Computed values

[PET-OMat-S (machine-learned potential)] NiRhAl₂ (space group Fm3̄m): volume = 12.9 Å³/atom
[r2SCAN meta-GGA] CuHgAlTe3 (space group Cm): calculated band gap = 0.54 eV
[HSE06 hybrid DFT] Ba₃SrMg₂Si₄O₁₄ (space group Cm), +2% uniaxial strain along [010]: lattice constant a = 11.45 Å, lattice constant b = 11.85 Å, lattice constant c = 5.317 Å, density = 4.074 g/cm³, mean distance to the nearest neighbour = 1.824 Å, shortest distance from Ba to its first shell of neighbours = 2.645 Å
[DFT (PBEsol)] Ta5VPd2 (space group P-4m2): magnetic moment = 0.03 μB/atom
[LAK] Ca₃HfTiO₇ (space group I4mm), at 8 GPa: hole mass (harmonic mean over directions) = 1.342 m_e
[r2SCAN+rVV10] TiIrCoCu (space group F4̄3m) (remark: doubtful: it includes the strain energy of another functional's geometry): formation energy = -0.32 eV/atom
[DFT (PBEsol)] Ca₂WInO₆ (space group Fm3̄m): volume = 13.0 Å³/atom
[r2SCAN meta-GGA] Mn2SeTe (space group Pmmn) (remark: not the ground state): reflectance at 589 nm = 33.27 %, refractive index at 589 nm = 3.708, extinction coefficient at 589 nm = 0.250, refractive index at 193 nm = 1.423, extinction coefficient at 193 nm = 1.637
[r2SCAN meta-GGA] Ba₃Sr₃Zn₂CdGa₃ (space group Imm2): volume = 32.2 Å³/atom
[HSE06 hybrid DFT] Zr₄ZnCdS (space group P1̄): calculated band gap = 0.00 eV
[PET-OMat-S (machine-learned potential)] PbGe₃ (space group I4̄2d) (remark: without LO-TO splitting): highest zone-center phonon = 246 cm-1
[HSE06 hybrid DFT] Lu2Hf2O7 (space group C2/m): calculated smallest direct gap = 6.014 eV, median energy of the optical transitions = 10.98 eV